Calculated properties

r²SCAN predicts that ZrTa2NbN4 in Cmmm, #65 has a volume per atom of 11 A^3/atom.
GGA-PBEsol predicts that ordered Ta0.5Nb0.5VO5 in Pm, #6 (biaxial ε∥ = +2.4%, (100) plane) has a computed VBM–CBM gap of 1.6 eV.